First-principles data

CCSD(T)//ωB97X-D3(BJ) predicts that the gas-phase reaction e + Ga(SiH₃)₂ → SiH₃⁺ + Ga(SiH₃) + 2e (remark: not checked against measurements) has a thermochemical onset at 0 K of 9.50 eV.

rev-vdW-DF2 gives H transfer from adsorbed SiH₂Br₂ to the Si/Ti-terminated C54-TiSi₂(131) surface (unit cell with a < b < c) to give SiHBr₂* and H* (remark: the barrier may be too low, as DFT didn't follow the whole path; it probably has a faster way to split) a Si-H separation at the saddle point for the dissociating bond of 2.15 Å, a magnitude of the imaginary vibrational wavenumber at the saddle point, slab kept rigid of 648 cm^-1, a q_Bader(ads) at the TS of -1.15 e and a zero-point vibrational energy correction to the forward reaction barrier of -0.09 eV.

HISS gives an iridium-on-aluminum substitution (IrAl) in alpha-Al₂O₃ (net spin 2 μB at charge +2 and 1 μB at charge +1) (remark: such barriers missed their lab check, and real ones can be far lower) a Marcus-theory energy barrier to hole capture, initial charge +1 of 0.03 eV.

RPBE on r2SCAN geometries predicts that vacancy-mediated aluminum diffusion in CTa (#225) (on Ta's site, paired with a vacancy of Ta, rich limits set by the pure elements or spontaneous vacancies, ignoring other compounds) (remark: the same calculation in r2SCAN missed its lab check; diffusion in real samples may be far faster) has an Ea for diffusion, equilibrium cv, Ta-rich of 7.38 eV and an Ea for diffusion, equilibrium cv, C-rich of 6.97 eV.

r2SCAN+rVV10 predicts that monoclinic (P21/c) Hf0.5Zr0.5O2 with La on 12.5% of the cation sites, Ti on 6.25% of the cation sites and compensating vacancies on 3.12% of the O sites (stress-free, one quasi-random Hf13Zr13La4Ti2O62 cell) has a mean La charge state from Bader partitioning, positive for electron loss of 2.15 e, a mean Hf charge state from Bader partitioning, positive for electron loss of 2.71 e, a mean Zr charge state from Bader partitioning, positive for electron loss of 2.67 e, a mean Ti charge state from Bader partitioning, positive for electron loss of 2.33 e and a mean O charge state from Bader partitioning, positive for electron loss of -1.34 e.

detailed balance with unit sticking on optB88-vdW//rev-vdW-DF2 predicts that EtCpH(ads) on Mo(110) (EtCpH: 1-ethylcyclopentadiene) (remark: the same calculation in rev-vdW-DF2 missed its lab check on binding energies) has a log10 k_des(200 °C) in s⁻¹ of -7.6, a log10 k_des(300 °C) in s⁻¹ of -3.0 and a log10 k_des(400 °C) in s⁻¹ of 0.3.

LAK on r2SCAN geometries predicts that an O atom (neighbours Zn at 2.00 Å (which has 5 O), Zn at 2.03 Å (4 O), In at 2.07 Å (4 O), In at 2.30 Å (4 O); 3.05 Å from the defect) at an O vacancy holding one H (charge 0; as H on metal; the missing O was bonded to 2 In and 1 Ga; nearest metals Ga at 1.7 Å, In at 2.3 Å, In at 3.3 Å, Ga at 3.5 Å and Zn at 3.7 Å) in amorphous InGaZnO4 (cooled at 270 K/ps) (remark: a learned potential made the glass; this form is never the stable one in HSE06) has a l = 0 component of the spin population in the atom's PAW augmentation sphere of 0.006 electrons and an atomic p spin population (PAW sphere) of 0.067 electrons.

r²SCAN gives an O atom (bonded to 3 In and 1 Ga at 1.96 to 2.22 Å) in non-crystalline In–Ga–Zn oxide with [In]:[Ga]:[Zn] = 2:2:1 (defect-free, quenched sample 7) (remark: such values missed their lab check; a learned potential made the glass; the sign means little, as η is near 1) a C_Q(¹⁷O) of 1.95 MHz and an asymmetry ηQ of the quadrupole coupling tensor of 0.96.

PBE0-D3(BJ) gives the gas-phase reaction ZnH(NEt2) → Zn + HNEt2 (remark: not checked against measurements) a reaction enthalpy at 298 K of 2.5 kJ/mol and a reaction entropy at 298 K and 1 bar of 117 J/(mol K).

HISS predicts that H interstitial in 4:1:1 (In:Ga:Sn) amorphous In-Ga-Sn oxide (155-atom sample no. 1) (remark: a learned potential made the glass; not checked against measurements) has a charge transition level ε(+1/-1) below the CBM using the lowest-energy site of each charge state (-1 state restricted to the hydride) of -1.01 eV and an energy separation EC − ET for the +1/-1 transition between the lowest-energy sites of the two charge states of -0.39 eV.

PBEsol ΔSCF on r2SCAN+rVV10 geometries predicts that a C atom (in CO; bonded to O, and to Ru of the surface) of the adsorbed product of the step Ru(dmbd)(CO)3 → Ru(dmbd)(CO)2* + CO* (dmbd = 2,3-dimethylbutadiene) on (2×2)-O_hcp/Ru(0001) at θ_O = 0.25 (coverage 0.99 per nm²) (remark: not checked against measurements; the product may have lower forms) has a shift in carbon 1s binding energy, after adding the work function of the surface without adsorbates, from that of carbon bonded to oxygen and ruthenium in Ru(dmbd)(CO)₃ vapor of -2.04 eV.

r2SCAN+rVV10 gives a free-standing (001) film of 6 cation layers cut from monoclinic (P21/c) ZrO2 (with 3 H2O taken up on each face per 27 Å² cell) (remark: not checked against measurements; some molecules are loosely bound and turn easily; sensitive to the arrangement of H) a (d_1,2 − d_bulk)/d_bulk for cation planes numbered from the face with higher E_vac of 0.9 %, a (d_2,3 − d_bulk)/d_bulk for cation planes numbered from the face with higher E_vac of 0.0 %, a (d_3,4 − d_bulk)/d_bulk for cation planes numbered from the face with higher E_vac of -0.1 %, a (d_4,5 − d_bulk)/d_bulk for cation planes numbered from the face with higher E_vac of -0.9 % and a (d_5,6 − d_bulk)/d_bulk for cation planes numbered from the face with higher E_vac of -1.4 %.

harmonic transition-state theory on RPBE//rev-vdW-DF2 gives cyclo[C(CH₂CH₃)(SiCl₂)CHCHCHCH](ad) → C2H5C5H4(ad) + SiCl₂(ad) on CoSi₂(111) (Si-terminated) a log10 kf(200 °C) in s⁻¹ of 9.0, a log10 kf(300 °C) in s⁻¹ of 10.0, a log10 kf(400 °C) in s⁻¹ of 10.6 and a log10 of the site-normalized backward rate constant in s⁻¹ at unit coverages, 300 °C of 2.9.

DLPNO-CCSD(T)/CBS//B3LYP-D4 plus ωB97M-V/SMD solvation with no outer waters predicts that the conversion of aqueous [Au(H₂O)₂]⁺ and NO₃⁻ into dissolved [Au(NO₃)(H₂O)] plus H₂O (ligand, in any protonation state: nitrate) (remark: the same calculation in ωB97M-V/SMD missed its lab check; the method's mean absolute error on like measurements is 9.5 log units) has a log10 of the stability constant at 25 °C of 4.7.

rev-vdW-DF2 gives migration of the O atom deeper into Rh at its (100) surface (the most weakly bound atom of an adsorbed layer of 10.4 O atoms/nm² (6 per cell), with the others left on the surface, from its most stable site on the surface to that up to 2.15 Å deep) (remark: not checked against measurements; the layer reconstructs the surface, and other reconstructions may be lower) an overall energy barrier without zero-point correction of 1.07 eV, a ΔE_ZPE (transition state minus initial state) of 0 eV and a frequency factor at 300 °C of 4.9e+12 s⁻¹.

PBE0-D3(BJ) gives the gas-phase reaction AlMeCl2(NHMe2) → AlMeCl2 + HNMe2 (remark: this method missed its lab check) a BDE_298 of 155.1 kJ/mol and a reaction entropy at 298 K and 1 bar of 169 J/(mol K).